Calculated properties

N2H4 adsorbed on Ru(0001) precovered with 1.9 (EtCp) per nm², 1.59 nm² cell by rev-vdW-DF2 (remark: this method missed its lab check on clean surfaces; the clean surface's cell may differ in width) => change in adsorption energy from the clean surface (positive if weaker) 0.63 eV
atomic hydrogen bound to Ir(111) in the presence of 1.9 preadsorbed acac ligands per nm², 1.61 nm² cell, acac: acetylacetonate by rev-vdW-DF2 (remark: this method missed its lab check on clean surfaces; the clean surface's cell may differ in width) => change in adsorption energy from the clean surface (positive if weaker) 0.02 eV
adsorbed Si3H8 on Si-terminated TaSi2(10-12) carrying 6.5 pre-adsorbed I per nm², 1.53 nm² cell by optB88-vdW//rev-vdW-DF2 (remark: the same calculation in rev-vdW-DF2 missed its lab check on clean surfaces; the surface itself rearranges; an adsorbed state may be short-lived; it may split as it lands; the search may have missed a lower arrangement of the layer; it binds differently on the clean surface) => change in adsorption energy from the clean surface (positive if weaker) 0.45 eV
SiH4 on the Ni/Si-terminated (111) facet of NiSi after preadsorption of 1.3 Cp rings per nm², 1.54 nm² cell by r²SCAN+rVV10//rev-vdW-DF2 (remark: the same calculation in rev-vdW-DF2 missed its lab check on clean surfaces; an adsorbed state may be short-lived; the clean surface's cell may differ in width) => change in adsorption energy from the clean surface (positive if weaker) 0.03 eV
adsorbed N2 on CoSi(100) (mixed Co/Si termination, 15.4 Si/nm² preadsorbed), 1.17 nm² cell by rev-vdW-DF2 (remark: this method missed its lab check on clean surfaces; it binds differently on the clean surface) => change in adsorption energy from the clean surface (positive if weaker) 0.87 eV
NH2NH on Rh(111) in the presence of preadsorbed acac (1.3 ligands/nm²), 1.57 nm² cell, acac: acetylacetonate by r²SCAN+rVV10//rev-vdW-DF2 (remark: the same calculation in rev-vdW-DF2 missed its lab check on clean surfaces; the slab's lower magnetic state isn't used; the clean surface's cell may differ in width) => change in adsorption energy from the clean surface (positive if weaker) -0.05 eV
Zn(C2H5)2 on Cl-precovered Mo(110) (8.0 Cl/nm²), 1.12 nm² cell by optB88-vdW//rev-vdW-DF2 (remark: the same calculation in rev-vdW-DF2 missed its lab check on clean surfaces; the layer rearranges into a higher form than its reference, and a lower one may exist; an adsorbed state may be short-lived; it may split as it lands) => change in adsorption energy from the clean surface (positive if weaker) 1.19 eV
SiH3SiH2SiH2 adsorbate on the Si termination of CoSi2(111) with an existing CH2CHCH2 adlayer (6.3 CH2CHCH2 nm⁻²), 1.12 nm² cell by optB88-vdW//rev-vdW-DF2 (remark: the same calculation in rev-vdW-DF2 missed its lab check on clean surfaces; the surface itself rearranges; the layer rearranges into a higher form than its reference, and a lower one may exist; an adsorbed state may be short-lived; a pose with a barely broken bond is lower; the search may have missed a lower arrangement of the layer) => change in adsorption energy from the clean surface (positive if weaker) 1.74 eV
NiCp adsorbed on Al/Ni-terminated NiAl(110) precovered with 0.6 Ni(Cp) per nm², 1.64 nm² cell by r²SCAN+rVV10//rev-vdW-DF2 (remark: the same calculation in rev-vdW-DF2 missed its lab check on clean surfaces; the clean surface's cell may differ in width) => change in adsorption energy from the clean surface (positive if weaker) 0.06 eV
SiH2I2 adsorbed on Si-terminated PtSi(011) (axes b < a < c) precovered with 3.8 CH2CHCH2 per nm², 1.58 nm² cell by optB88-vdW//rev-vdW-DF2 (remark: the same calculation in rev-vdW-DF2 missed its lab check on clean surfaces; it binds differently on the clean surface) => change in adsorption energy from the clean surface (positive if weaker) -0.03 eV
Al(CH3)3 adsorbed on Al-terminated RuAl(100) with 14.9 × 10¹⁴ atoms/cm² of predeposited Al, 1.07 nm² cell by rev-vdW-DF2 (remark: this method missed its lab check on clean surfaces; an adsorbed state may be short-lived; the layer is metastable; it binds differently on the clean surface) => change in adsorption energy from the clean surface (positive if weaker) 0.90 eV
Ti(cyclo[CCHCHCHCHCH])(C6H6) adsorbed on Si-terminated C54-TiSi2(111) precovered with 15.4 Si per nm², 1.82 nm² cell by optB88-vdW//rev-vdW-DF2 (remark: the same calculation in rev-vdW-DF2 missed its lab check on clean surfaces; the surface itself rearranges; the layer rearranges into a lower form than its reference; the layer is metastable; it binds differently on the clean surface) => change in adsorption energy from the clean surface (positive if weaker) -1.07 eV